Calculated properties

At the r²SCAN+rVV10 level, one Cl2 molecule in amorphous GeS2 (at one cell's bottleneck, centred 2.57 Å from the nearest atom of the undisturbed glass, closest contact Cl to S 2.83 Å) (remark: a learned potential made the glass; for the intact gas, which may also react with the glass) shows a hop length of 1.0 Å, a maximum displacement of any glass atom between the initial and final states of the hop of 0.5 Å, a saddle-point energy of that single hop relative to its higher-energy endpoint (lower-precision settings) of 0.38 eV and a migration energy Em for that individual jump from its deeper side, computed with coarser settings of 0.43 eV.